Calculations on the reaction Mo(Cp)* → Mo* + (Cp)* on Si-terminated tetragonal MoSi2(112) with harmonic transition-state theory on r2SCAN+rVV10//rev-vdW-DF2 (remark: the same calculation in rev-vdW-DF2 missed its lab check on barriers; the surface itself rearranges; a much lower path may exist) yield a log10 k_b (s⁻¹ per site, unit coverages) at 300 °C of 8.1.
Calculations on migration of the F interstitial in RuSi (Pm-3m) (under 1 bar of F2, as if the solution stayed dilute and no compound formed) with RPBE + harmonic transition-state theory on rescaled r2SCAN geometries and vibrations (remark: not checked against measurements) yield a log10 permeability in atoms/(m·s) at 100 °C of -26.3, a log10 permeability in atoms/(m·s) at 400 °C of -6.5 and a log10 permeability in atoms/(m·s) at 800 °C of 2.8.
Calculations on a Cl atom (in ClH2Si; bonded to Si) of reacted SiH2Cl2 (split into ClH2Si (on O) and Cl (on Ga)) on amorphous InGaZnO4 with 6.9 OH per nm² (coverage 0.86 per nm²) with PBEsol ΔSCF on r2SCAN+rVV10 geometries (remark: its lab check passed, but had no case like this; one small patch, and a learned potential made the glass; the surface is metastable, as it has a lower form; other products may be lower) yield a Cl 2p3/2 core ionization energy (relative to the vacuum level of the surface with no adsorbate, calibrated using one experimental peak) of 204.52 eV.
With ωB97M-V//ωB97X-D3(BJ), we obtain for gaseous Ru(C4H6) (name: (butadiene)ruthenium) a Ru(4d) character of the hole left by vertical ionisation of 93 % and an RMS radius of the vertically ionized orbital of 1.2 Å.
With r2SCAN ΔSCF on r2SCAN+rVV10 geometries, we obtain for an I atom (bonded to Hf of the surface; accepting an H bond from O) of reacted HI (split into I (on Hf) and H (on O)) on HfO2 (amorphous, 6.7 surface OH per nm²) (coverage 0.84 per nm²) (remark: not checked against measurements; one small patch, and a learned potential made the glass; other products may be lower) an I 3d5/2 BE shift (reference: I attached to H in HI vapor) of -4.67 eV, an initial-state contribution to the iodine 3d5/2 chemical shift from iodine bonded to hydrogen in HI vapour of -2.53 eV and a final-state relaxation contribution to the I 3d5/2 chemical shift from iodine bonded to hydrogen in the free HI molecule of -2.14 eV.
With transition-state theory with Eckart tunneling on PBE0-D3(BJ)//ωB97X-D3(BJ), we obtain for the gas-phase reaction MoH2Cp2 + Si(NH2)4 → MoH2(NHSi(NH2)3)Cp + CpH (second reactant: a molecular model of an amino group; surface modeled: silicon nitride) (remark: not checked against measurements; another of the model's groups binds in the highest saddle, which may lie too low) a log₁₀ of the rate coefficient in cm³ molecule⁻¹ s⁻¹ at 100 °C in the high-pressure limit of -37.4, a log₁₀ of the rate coefficient in cm³ molecule⁻¹ s⁻¹ at 200 °C in the high-pressure limit of -32.8, a log₁₀ of the rate coefficient in cm³ molecule⁻¹ s⁻¹ at 300 °C in the high-pressure limit of -29.7 and a log₁₀ of the rate coefficient in cm³ molecule⁻¹ s⁻¹ at 400 °C in the high-pressure limit of -27.6.
With DD-RSH-CAM, we obtain for Sc_C in C (Fd-3m) (remark: less sure for a partly filled d or f shell; this method missed its lab check) a charge-state transition level (+/0) referenced to the VBM of 0.91 eV, a donor ionization energy (+/0) of 4.65 eV, an acceptor ionization energy (0/-) of 2.21 eV and a charge-state transition level (0/-) under the CBM of 3.35 eV.
With r2SCAN + Landauer transport, we obtain for the hcp Ru(0001) / Pnma Ru2Si(010) junction (listed from the bottom up, matched at 12:2 surface cells, strained by up to 2.6%, each crystal's close-packed rows turned from the last one's by 5°) (remark: this method missed its lab check on sharp joins of pure metals; an idealized interface) an AR of 1.13 fΩ m², a mean probability of electron backscattering into the lower Ru for incidence from that side of 70.6 %, a mean reflection probability, electrons incident from upper Ru2Si of 40.4 % and a conductance per area from the Landauer formula of 0.4915 ×10¹⁵ S/m².
With rev-vdW-DF2, we obtain for RuH2(PF3)3 adsorbed on Ru(0001) (remark: this method missed its lab check; some starts fell apart, so it may be short-lived) a ΔE_f [Ru(s), HF(g), PH3(g), H2(g) reference] of -8.42 eV.
In the lab, Si (Fd-3m) shows a defect level above the valence band of 0.31 eV (for Co, donor, assigned to interstitial Co, site assignment unconfirmed). Calculations on Co_i in Si-I with DD-RSH-CAM (remark: a lower state may be missing; a less sure level; may be too deep; less sure for a partly filled d or f shell; this method missed its lab check) yield a charge-state transition level (+/0) referenced to the VBM of 1.08 eV and a donor ionization energy (+/0) of 0.01 eV.
With GGA-PBEsol, we obtain for hcp Hf (r2SCAN structure) an areal ballistic conductance for transport normal to the (0001) plane of 0.601 ×10¹⁵ S/m², an areal ballistic conductance for transport normal to the (10-10) plane of 0.518 ×10¹⁵ S/m², an areal ballistic conductance for transport normal to the (11-20) plane of 0.528 ×10¹⁵ S/m² and an areal ballistic conductance for transport normal to the (10-11) plane of 0.536 ×10¹⁵ S/m².
With B2GP-PLYP-D3(BJ)//ωB97X-D3(BJ), we obtain for the gas-phase dissociation SiH3(nBu) → SiH2(nBu) + H (remark: not checked against measurements) a bond dissociation energy D_0 of 3.86 eV.
Calculations on a surface Cu atom (bonded to 9 Cu, and to C of the adsorbate; 0.1 Å above the adsorbate-free surface's top heavy atom; one of 3 alike) beside intact adsorbed CH2 on bare Cu(111) (coverage 1.14 per nm²) with r2SCAN ΔSCF on r2SCAN+rVV10 geometries yield a Cu 2p3/2 core-electron binding energy (CEBE) from E_F on a scale anchored to one measured line of 932.71 eV, a XPS chemical shift of Cu 2p3/2 from the substrate component of -0.09 eV, an initial-state Cu 2p3/2 chemical shift referenced to the substrate signal of 0.06 eV and a screening component of the substrate-referenced copper 2p3/2 binding-energy shift of -0.15 eV.
With r2SCAN+rVV10, we obtain for Au ad-cluster of 6 atoms on Ir(111) (unreacted with the surface) (remark: this method missed its lab check; a larger cell may hold a lower, longer shape) an energy of the heaped or upright form less the flat-lying form of 0.31 eV.
Calculations on ethylenediamine-promoted hydrolytic cleavage of the Si–N bond of Si(OH)3-NHSiH3 (a cluster representing silicon nitride) in water (3 further explicit waters, etchant at 1 mol/L, associative path) with ωB97M-V/C-PCM//B3LYP-D4 (remark: this method missed its lab check; ωB97M-V's Si-N barriers are far below those from measured etch rates) yield a Δ‡G at 25 °C (greatest increase from the reactants or any preceding local minimum) of 67.1 kJ/mol and a log10 of the Eyring rate constant per bond (s⁻¹) at 25 °C and 1 M etchant of 1.0.
Calculations on Ta_i in tetragonal GeO2 with r²SCAN yield a nearest-neighbor Ta-O distance (charge state +5) of 1.82 Å, a nearest-neighbor Ta-O distance (charge state +3) of 1.87 Å and a nearest-neighbor Ta-O distance (charge state +1) of 1.89 Å.
With HSE, we obtain for an O dangling bond (backed by one Si) near the interface of SiO2 on Si(111) (4.2 Å into the amorphous SiO2 from interface 1, Fermi level at the VBM of Si, against H2 molecules) (remark: one site in one model; not checked against measurements) a defect formation energy from the H-passivated site, charge state -1 of 2.82 eV.
With r2SCAN+rVV10, we obtain for the (10-10) 180° domain wall in wurtzite Al0.500Mg0.250Si0.250N (the zigzag inversion boundary IDB*, one random arrangement of 216 sites) an a (single domain) of 3.118 Å and a c-axis length of the single-domain crystal of 4.994 Å.
Calculations on a free-standing (100) film of 4 cation layers cut from monoclinic (P21/c) ZrO2 (bare) with PBEsol on r2SCAN+rVV10 geometries (remark: not checked against measurements) yield a surface formation energy (mean of both faces) of 1.6 J m-2, an energy above the bulk monoclinic (P21/c) polymorph of 687.2 meV per cation and a vacuum-level difference ΔE_vac between the two sides (absolute value) of 0.02 eV.
Calculations on the Si_Y–V_O complex in C-type Y2O3 (in its lowest form at each charge) with r²SCAN (remark: not checked against measurements) yield a relaxation volume for q = +3, E_F at the VBM of -9.3 Å3, a trace of the relaxation volume tensor for q = +3, E_F at the CBM of 3.8 Å3, a biaxial strain coefficient of the defect formation energy ((001) plane, tensile positive), lowest value over all orientations, charge state +3, Fermi energy at the valence-band edge of 72 meV/%, an upper bound over defect orientations of the formation energy change per unit tensile biaxial strain in the (001) plane, charge +3, Fermi level at VBM of 96 meV/%, a minimum ∂E_form/∂ε over orientations, uniaxial tension along [110] with lateral relaxation, charge state +3, Fermi level at E_v of -21 meV/% and a maximum strain derivative of the defect formation energy over orientations, uniaxial tension along [110], charge state +3, Fermi level at the VBM of 99 meV/%.
Calculations on an O atom (bonded to 1 In and 4 Zn; to 4 Zn without the defect; 2.51 Å from the defect) at interstitial H (charge -1; as H on metal; nearest metals Zn at 1.6 Å, Zn at 1.9 Å, Zn at 2.4 Å, Zn at 2.4 Å and Zn at 2.9 Å) in amorphous ternary oxide containing indium and zinc in a mole ratio of 1 to 5 with r²SCAN (remark: not checked against measurements; a learned potential made the glass; usually not the lowest form at this charge; without the cell's charged background, about 0.2 eV higher per unit of positive charge; with the core hole its sign may differ) yield an O 1s BE shift (initial state only) vs. mean O BE of the defect-free film of -0.25 eV and an initial-state O 1s core-level shift (CLS) from the same atom's binding energy in the pristine structure of -0.32 eV.
Calculations on the gas-phase ion-pair formation e⁻ + PHMe2 → PMe2⁺ + H⁻ + e⁻ with r2SCAN-D4//ωB97X-D3(BJ) (remark: not checked against measurements) yield a thermochemical reaction threshold ΔE(0 K) of 10.58 eV.
With harmonic transition-state theory on optB88-vdW//rev-vdW-DF2, we obtain for the reaction SiHCl3* → SiCl3* + H* on Ni/Si-terminated NiSi(111) (remark: the same calculation in rev-vdW-DF2 missed its lab check on barriers) a base-10 logarithm of the forward reaction rate constant in s⁻¹ at 200 °C of 8.2, a base-10 logarithm of the forward reaction rate constant in s⁻¹ at 300 °C of 8.8, a base-10 logarithm of the forward reaction rate constant in s⁻¹ at 400 °C of 9.3, a log10 k_b (s⁻¹ per site, unit coverages) at 300 °C of -2.1 and a log10 of the reactive sticking coefficient at 300 °C of -3.1.
With r2SCAN+rVV10, we obtain for one HF molecule in a-SiN:H ([H] = 20 at.%, cell composition Si44N62H26) (at one cell's bottleneck, in a ring of 8 Si and 8 N atoms, centred 1.42 Å from the nearest atom of the undisturbed glass, closest contact H to N 1.31 Å, at the transition state) (remark: the glass is a bond-switching model; for the intact gas, which may also react with the glass; one of the path's saddles is unconfirmed, so the barrier may be too low) a guest harm. vib. freq. (highest, glass fixed) of 1790 cm-1, a harmonic wavenumber ν̃ of the 2nd highest guest mode in a rigid glass matrix of 1260 cm-1, a 3rd highest harmonic normal-mode frequency of the gas species with the glass network fixed of 1180 cm-1, a harmonic wavenumber ν̃ of the 4th highest guest mode in a rigid glass matrix of 460 cm-1 and a harmonic wavenumber ν̃ of the 5th highest guest mode in a rigid glass matrix of 200 cm-1.
With ωB97M-V//ωB97X-D3(BJ), we obtain for gaseous Si(NMe2)3(OH) (name: tris(dimethylamino)(hydroxy)silane) an energy of the relaxed cation relative to the cation at the neutral geometry of -0.66 eV.
With RPBE//rev-vdW-DF2, we obtain for tetragonal WSi2(112) slab, Si-terminated, with adsorbed atomic H (remark: the same calculation in rev-vdW-DF2 missed its lab check) a formation energy relative to H2(g) of -0.52 eV.
With r2SCAN+rVV10, we obtain for polar orthorhombic HfO2 whose cation sites are 6.25% Al and 3.12% Ce, with 1.56% of the O sites vacant to compensate (stress-free, one quasi-random Hf29Al2CeO63 cell, single domain, axis 1 the long one and 3 along the polarization as counted from fluorite) (remark: not checked against measurements) a 33 component of the piezoelectric strain tensor d of -2.8 pm/V, a 31 component of the piezoelectric strain tensor d of -2.5 pm/V, a 32 component of the piezoelectric strain tensor d of -1.9 pm/V, a 15 component of the piezoelectric strain tensor d of -2.4 pm/V, a 24 component of the piezoelectric strain tensor d of 7.8 pm/V and a substrate-clamped piezoelectric response d33,f along c of -4.08 pm/V.
Calculations on the gas-phase dissociation GaH2(NEtMe)⁻ → GaH2⁻ + NEtMe with ωB97M-V//ωB97X-D3(BJ) (remark: not checked against measurements; the ion is at best metastable) yield a ΔE_diss(0 K) of 2.15 eV.
Calculations on the reaction MoCp2H2 → C10H11Mo* + H* (by C-H scission; MoCp2H2 = bis(cyclopentadienyl)dihydridomolybdenum) at a full inhibitor layer of acetylacetone (enol) (bound by Hacac → C5H7O2* + ½ H2; 3.3 per nm²) on bare Mo(110) (1.54 nm² cell) with r2SCAN+rVV10 (remark: not checked against measurements; a higher saddle may lie on the way) yield an E_TS − E(separated reactants) of 3.23 eV, an activation barrier relative to the adsorbed state of 3.84 eV and a transition-state destabilization by the inhibitor (positive if raised), inhibited minus uninhibited surface at their respective best sites of 6.33 eV.
With transition-state theory on r2SCAN+rVV10, we obtain for the reaction Hf(OtBu)4 → C16H35HfO4* + H* (by C-H scission; Hf(OtBu)4 = tetrakis(tert-butoxo)hafnium) at a full inhibitor layer of acetic acid (bound by AcOH → C2H3O2* + ½ H2; 7.4 per nm²), less one molecule per cell, on W (110), bare (1.48 nm² cell, gas at 10 Pa) (remark: not checked against measurements; a higher saddle may lie on the way; assumes that the H is carried off; with estimated vibrations) a base-10 logarithm of the per-site net rate in s⁻¹ at 150 °C, assuming no competing reactions of -34.4, a base-10 logarithm of the per-site net rate in s⁻¹ at 250 °C, assuming no competing reactions of -29.3 and a base-10 logarithm of the per-site net rate in s⁻¹ at 350 °C, assuming no competing reactions of -25.8.
Calculations on the reaction B-N + H2 → B-H + H-N of one molecule with one B-N bond in amorphous SiBCN with 8% H (modelled as Si28B24N54C8H10) (at one 1.55 Å bond picked for a low transition state, with the attacked B bonded to 3 N, and the leaving N to 2 B and 1 Si at angles of 105° and 118° to the bond, at the transition state) with r2SCAN+rVV10 (remark: the glass is a bond-switching model) yield an imaginary normal-mode frequency with the remainder of the glass matrix immobilized of 160 cm-1, a r(B_attacked–N_leaving) of 2.12 Å, a r(B_attacked–H_mol) for the molecule's attacking atom of 1.57 Å, a distance between the molecule's attacking and transferred hydrogen atoms of 0.79 Å and a distance between the leaving N and the transferred H of 2.10 Å.
With r2SCAN+rVV10, we obtain for an unsupported w-ZnO(11-20) film (P6_3mc, 10 cation layers) (with 2 H2O taken up on each face per 29 Å² cell) (remark: not checked against measurements; sensitive to the arrangement of H) a mean cation–O bond length for 3-coordinate O on the lower-vacuum-level side of 1.93 Å, an average Bader charge Q_B of oxygen with 3 neighbouring cations at the face where the vacuum level is lower of -1.27 e, a ⟨d(OH–cation)⟩ for OH bound to 1 cation (lower-vacuum-level surface) of 1.95 Å, a ⟨q_Bader⟩ for OH coordinated by 1 cation on the lower-E_vac surface of -0.67 e, an average bond length d of OH with 3 cation neighbors on the lower-vacuum-level side of 2.04 Å and an average Bader charge of OH bonded to 3 cations on the surface with the lower vacuum level of -0.66 e.